Calculated properties

[PBE0-D3(BJ)//ωB97X-D3(BJ)] gas-phase dissociative ionization e⁻ + SiMe2(OMe) → SiMe2⁺ + OCH3 + 2 e⁻ (remark: not checked against measurements): thermochemical reaction threshold ΔE(0 K) = 11.31 eV
[r2SCAN-D4//ωB97X-D3(BJ)] gas-phase dissociative electron attachment e⁻ + HiPr-amd → iPr-amd⁻ + H, parent molecule: N,N'-diisopropylacetamidine (remark: not checked against measurements): thermochemical reaction threshold ΔE(0 K) = 2.06 eV
[ωB97M-V//ωB97X-D3(BJ)] gas-phase ion-pair formation e⁻ + In(NMe2) → In⁺ + NMe2⁻ + e⁻ (remark: not checked against measurements): thermochemical reaction threshold ΔE(0 K) = 7.72 eV
[B2GP-PLYP-D3(BJ)//ωB97X-D3(BJ)] gas-phase dissociative ionization e⁻ + triaz → (CH3)2CHNN + NiPr⁺ (rearranged) + 2 e⁻, parent molecule: the neutral radical of the 1,3-diisopropyltriazenido ligand (remark: not checked against measurements): thermochemical reaction threshold ΔE(0 K) = 7.92 eV
[B2GP-PLYP-D3(BJ)//ωB97X-D3(BJ)] gas-phase dissociative electron attachment e⁻ + SiMe3(NEtMe) → SiMe2(NEtMe)⁻ + CH3 (remark: not checked against measurements): thermochemical reaction threshold ΔE(0 K) = 3.00 eV
[r2SCAN-D4//ωB97X-D3(BJ)] ionizing collision of an electron with a free MoO2I2 molecule producing MoO2I + I⁺ + 2e (remark: not checked against measurements; includes a large, rough spin-orbit shift): thermochemical reaction threshold ΔE(0 K) = 13.42 eV
[ωB97M-V//ωB97X-D3(BJ)] the gas-phase dissociative electron attachment e⁻ + EtCp → C7H8⁻ (SMILES CCC1=CC=C[C]1) + H, parent molecule: ethylcyclopentadienyl radical (remark: not checked against measurements): thermochemical reaction threshold ΔE(0 K) = 3.25 eV
[ωB97M-V//ωB97X-D3(BJ)] gas-phase dissociative ionization e⁻ + YCl2(OEt) → YCl(OEt) + Cl⁺ + 2 e⁻ (remark: not checked against measurements): thermochemical reaction threshold ΔE(0 K) = 18.35 eV
[B2GP-PLYP-D3(BJ)//ωB97X-D3(BJ)] gas-phase dissociative electron attachment e⁻ + SbCl2(NHMe) → SbCl(NHMe) + Cl⁻ (remark: not checked against measurements): thermochemical reaction threshold ΔE(0 K) = -0.04 eV
[PBE0-D3(BJ)//ωB97X-D3(BJ)] gas-phase ion-pair formation e⁻ + CoMe(CO)4 → Co(CO)4⁺ + CH3⁻ + e⁻ (remark: not checked against measurements; the double hybrid and the other functionals disagree; a ground state's spin is unsure): thermochemical reaction threshold ΔE(0 K) = 9.04 eV
[B2GP-PLYP-D3(BJ)//ωB97X-D3(BJ)] electron-induced dipolar dissociation of gaseous SiBr2I into Br⁻ and SiBrI⁺ (remark: not checked against measurements): thermochemical reaction threshold ΔE(0 K) = 7.87 eV
[CCSD(T)//ωB97X-D3(BJ)] gas-phase FCO⁺ formation via e⁻ + CF3COF → CF3 + FCO⁺ + 2e⁻, parent molecule: trifluoroacetyl fluoride: thermochemical reaction threshold ΔE(0 K) = 13.17 eV